DFT results

Formula; Symmetry; Method; Formation energy per atom [eV atom⁻¹]
Ba3Sc2WO9; P-3m1; r2SCAN+rVV10; -3.4